We ran PBE+D3(BJ) on a sheet of Ta2Se5 (space group Pmmn) (1 layer) and found that its cleavage energy Ecl is 0.29 J/m².